First-principles data

trigonal Ba3O9Ti2Zr (space group #164) / MACE-MPA-0 (machine-learned potential) / bulk elastic modulus: 157 GPa
monoclinic ClCu2N (space group #5) / PET-OMat-S (machine-learned potential) / bulk elastic modulus: 81 GPa
rhombohedral GaBi (gallium bismuthide) (space group #166) / LDA / bulk elastic modulus: 55 GPa
trigonal In3O6Sc (space group #164) / PBE / bulk elastic modulus: 146 GPa
tetragonal N2ScTi (space group #123) / r2SCAN / bulk elastic modulus: 251 GPa
rocksalt lanthanum monotelluride (space group #225) / PBE / bulk elastic modulus: 55 GPa; vs lab value: bulk modulus 60.6 GPa
KSr2AsI2 (space group P-6m2) / PET-MAD-S 1.6 (machine-learned potential) / bulk elastic modulus: 23 GPa
GaAlAs2 (space group P3m1) / LDA / bulk elastic modulus: 74 GPa
orthorhombic BaIInO2 (space group #63) / SevenNet-0 (machine-learned potential) / bulk elastic modulus: 32 GPa
rhombohedral AsGaInP (space group #160) / PET-OMat-S (machine-learned potential) / bulk elastic modulus: 58 GPa
simple cubic antimony / PBEsol+D3(BJ) / bulk elastic modulus: 71 GPa; vs lab value: Sb (R-3m): bulk modulus 38.3 GPa (298 K)
tetragonal Al2AsSb (space group #115) / PBE / bulk elastic modulus: 57 GPa
hexagonal NbPbS2 (space group #194) / PBE / bulk elastic modulus: 71 GPa
hexagonal InP (indium(III) phosphide) (space group #194) / PBE / bulk elastic modulus: 71 GPa; vs lab value: InP (zincblende, F-43m): bulk modulus 71.1 GPa (ultrasonic)
tetragonal FNiPSn (space group #123) / PBEsol / bulk elastic modulus: 83 GPa
monoclinic CGePb2 (space group #8) / SevenNet-l3i5 (machine-learned potential) / bulk elastic modulus: 45 GPa